Sr2Sb2Te (I4/mmm, No. 139), (100) facet, film thickness 8.6 Å | PBEsol | surface energy 0.5 J/m2